At the r²SCAN-D4//ωB97X-D3(BJ) level, gaseous CuO2⁻ (triplet, anion of: copper dioxide) (remark: the singlet is spin-contaminated, so the true gap is probably about twice this) shows a triplet-to-singlet electronic energy change of 0.35 eV.